| formula | case | theory | energy of the second-lowest electron configuration found relative to the lowest at r = 1.4 Å [eV] | energy of the second-lowest electron configuration found relative to the lowest at r = 1.5 Å [eV] | energy of the second-lowest electron configuration found relative to the lowest at r = 1.6 Å [eV] | energy of the second-lowest electron configuration found relative to the lowest at r = 1.8 Å [eV] | energy of the second-lowest electron configuration found relative to the lowest at r = 2 Å [eV] |
|---|---|---|---|---|---|---|---|
| isolated Tc⁰–Re⁰ atom pair | lowest electronic state found | scalar-relativistic r²SCAN | 0.18 | 0.20 | 0.03 | 0.06 | 0.14 |